Simulation summary

amorphous SiO2 with 1.4 free OH per nm², etch step (*O)SiF3 + HCl(g) → *OH + SiClF3(g) (HCl breaking the last Si-O back bond; once the site has reacted with 2 HF), at the Si that starts bonded to F at 1.56, F at 1.57, F at 1.58 and O at 1.59 Å, whose 1.59 Å bond breaks, 1.45 nm² cell
functional: transition-state theory on r2SCAN+rVV10
remark: this method missed its lab check on barriers; one patch of a glass that a learned potential made; one site of one small amorphous model; the surface is metastable, as it has a lower form
log base 10 of the number of barrier crossings per second per open site from the gas at 25 °C and 1 Torr: -13.1
log base 10 of the number of barrier crossings per second per open site from the gas at 250 °C and 1 Torr: -6.7
log base 10 of the number of barrier crossings per second per open site from the gas at 600 °C and 1 Torr: -3.2
log10 of the rate constant in s⁻¹ for reaction from the adsorbed state at 25 °C: -9.6
log10 of the rate constant in s⁻¹ for reaction from the adsorbed state at 250 °C: -0.5
log10 of the rate constant in s⁻¹ for reaction from the adsorbed state at 600 °C: 4.3

Si(110) with a single hydrogen atom chemisorbed on each first-layer silicon atom, etch step H2O2(g) → H2O (near the surface, with no covalent bond to it) + O (on the site's own Si and its neighbour Si), with the surface's Si-Si parted (the first reaction of H2O2 near the Si-Si back bond of (*Si)(*SiH)2SiF), 1.25 nm² slab model
functional: transition-state theory on rev-vdW-DF2//r2SCAN+rVV10
remark: r2SCAN+rVV10 missed its lab check on barriers; a structure isn't fully relaxed; another bond may react more easily
log base 10 of the number of barrier crossings per second per open site from the gas at 25 °C and 1 Torr: -1.4
log base 10 of the number of barrier crossings per second per open site from the gas at 250 °C and 1 Torr: 0.2
log base 10 of the number of barrier crossings per second per open site from the gas at 600 °C and 1 Torr: 1.2
log10 of the rate constant in s⁻¹ for reaction from the adsorbed state at 25 °C: 5.1
log10 of the rate constant in s⁻¹ for reaction from the adsorbed state at 250 °C: 8.0

α phase of the clean GaAs(001)-c(4×4) surface, reaction H2S(g) → SH* + H* (dissociative adsorption; SH goes to the Ga atom and H to the As atom) at the two atoms of one dimer (bare Ga and bare As), dimer in the middle position of its block, in-plane cell area 1.28 nm²
functional: transition-state theory on RPBE//r2SCAN+rVV10
remark: r2SCAN+rVV10 missed its lab check on barriers
decadic logarithm of the rate per available site in 1/s, from the gas phase over the barrier, at 1 Torr and 400 °C: -2.0
decadic logarithm of the rate per available site in 1/s, from the gas phase over the barrier, at 1 Torr and 550 °C: -1.2
decadic logarithm of the rate per available site in 1/s, from the gas phase over the barrier, at 1 Torr and 700 °C: -0.6

Ge(100)-(2×1) with mixed SH/H termination, one SH and one H on every dimer, all SH on a common side of the row, etch step (*Ge)2(*GeH)Ge(SH) + H2O(g) → (*Ge)2(*GeH)Ge(OH) + H2S(g) (H2O replacing SH), initial-state site: d(Ge–S) = 2.26 Å, d(Ge–Ge) = 2.45, 2.46, 2.50 Å, cell area 1.28 nm²
functional: transition-state theory on RPBE//r2SCAN+rVV10
remark: r2SCAN+rVV10 missed its lab check on barriers
log10 of the rate in s⁻¹ at which a free site reacts over the barrier with the gas at 1 Torr, 25 °C: -20.5
log10 of the rate in s⁻¹ at which a free site reacts over the barrier with the gas at 1 Torr, 250 °C: -10.9
log10 of the rate in s⁻¹ at which a free site reacts over the barrier with the gas at 1 Torr, 600 °C: -5.7

β-Si3N4(0001) slab covered with 6.0 F/nm² and 6.0 NH/nm², etch step (*N)2SiF2 + HCl(g) → (*N)SiClF2 + *NH (HCl breaking the Si-N back bond; once the site has reacted with 1 HF; the site also has a dative bond to *NH2), 1.50 nm² slab model
functional: transition-state theory on rev-vdW-DF2//r2SCAN+rVV10
remark: r2SCAN+rVV10 missed its lab check on barriers
log base 10 of the number of barrier crossings per second per open site from the gas at 25 °C and 1 Torr: -30.0
log base 10 of the number of barrier crossings per second per open site from the gas at 250 °C and 1 Torr: -16.4
log base 10 of the number of barrier crossings per second per open site from the gas at 600 °C and 1 Torr: -9.0
log10 of the rate constant in s⁻¹ for reaction from the adsorbed state at 25 °C: -25.4
log10 of the rate constant in s⁻¹ for reaction from the adsorbed state at 250 °C: -9.7
log10 of the rate constant in s⁻¹ for reaction from the adsorbed state at 600 °C: -1.4

Si0.5Ge0.5(100)-(2×1) with one F per dimer atom, etch step F2(g) → F (on a further Ge and a further Si) + F (on the site's own Si), with the surface's Ge-Si parted (the first reaction of F2 near the Si-Ge dimer bond of (*Ge)2(*GeF)SiF), near the site: one Ge atom starts bonded to F at 1.74, Si at 2.40, Si at 2.41, Si at 2.46 Å, 1.22 nm² cell
functional: transition-state theory on HSE06-D3(BJ)//r2SCAN+rVV10
remark: r2SCAN+rVV10 missed its lab check on barriers; another bond may react more easily; one random arrangement of the alloy; the saddle may be that of another motion
log10 of the rate in s⁻¹ at which a free site reacts over the barrier with the gas at 1 Torr, 25 °C: 3.2
log10 of the rate in s⁻¹ at which a free site reacts over the barrier with the gas at 1 Torr, 250 °C: 3.4
log10 of the rate in s⁻¹ at which a free site reacts over the barrier with the gas at 1 Torr, 600 °C: 3.6

otherwise clean InSb(110) surface, reaction H2(g) + Cl* → H* + HCl(g) (exchange with a surface group; the molecule's H atom bonds to the surface group's Cl atom, and the rest of the molecule stays on the surface) at a surface In atom, adjacent Sb-H group, surface supercell of 1.80 nm²
functional: transition-state theory on r2SCAN+rVV10
remark: not checked against measurements; the products lie above the transition state
decadic logarithm of the rate per available site in 1/s, from the gas phase over the barrier, at 1 Torr and 300 °C: -4.4
decadic logarithm of the rate per available site in 1/s, from the gas phase over the barrier, at 1 Torr and 400 °C: -3.2
decadic logarithm of the rate per available site in 1/s, from the gas phase over the barrier, at 1 Torr and 500 °C: -2.3

AlN(000-1)-(2×2)-Al_ad, clean surface, reaction NH2N(CH3)2(g) → NH2* + N(CH3)2* (dissociative adsorption; NH2 goes to the N rest atom and N(CH3)2 to the Al adatom) at an adatom and the nearest rest atom (bare Al and bare N), lateral cell area of 1.00 nm²
functional: transition-state theory on r2SCAN+rVV10
remark: this method missed its lab check on barriers
decadic logarithm of the rate per available site in 1/s, from the gas phase over the barrier, at 1 Torr and 1600 °C: 4.3
log10 of the rate constant in s⁻¹ from the adsorbed state at 1100 °C: 8.1
log10 of the rate constant in s⁻¹ from the adsorbed state at 1350 °C: 8.9
log10 of the rate constant in s⁻¹ from the adsorbed state at 1600 °C: 9.5

clean InP(110), reaction H2S → SH* + H* (dissociative adsorption), lateral cell area of 1.47 nm²
functional: transition-state theory on ωB97M-V//r2SCAN+rVV10
remark: r2SCAN+rVV10 missed its lab check on barriers
decadic logarithm of the rate per available site in 1/s, from the gas phase over the barrier, at 1 Torr and 100 °C: -1.3
decadic logarithm of the rate per available site in 1/s, from the gas phase over the barrier, at 1 Torr and 200 °C: -0.6
decadic logarithm of the rate per available site in 1/s, from the gas phase over the barrier, at 1 Torr and 300 °C: 0.0
decadic logarithm of the rate per available site in 1/s, from the gas phase over the barrier, at 1 Torr and 400 °C: 0.4
log10 of the rate constant in s⁻¹ from the adsorbed state at 100 °C: -0.6
log10 of the rate constant in s⁻¹ from the adsorbed state at 200 °C: 2.2

4H-SiC(0001), with one H on each top Si atom, etch step (*C)3Si• + CH2F2(g) → (*C)3SiF + CH2F(g) (the dangling bond taking F from CH2F2), 0.98 nm² cell
functional: transition-state theory on HSE06-D3(BJ)//r2SCAN+rVV10 with a ωB97M-V cluster correction
remark: r2SCAN+rVV10 missed its lab check on barriers; on the hexagonally stacked one of this polytype's two terraces; semilocal DFT tends to lower or remove radicals' barriers
log base 10 of the number of barrier crossings per second per open site from the gas at 25 °C and 1 Torr: -11.7
log base 10 of the number of barrier crossings per second per open site from the gas at 250 °C and 1 Torr: -5.4
log base 10 of the number of barrier crossings per second per open site from the gas at 600 °C and 1 Torr: -1.7
log10 of the rate constant in s⁻¹ for reaction from the adsorbed state at 25 °C: -3.4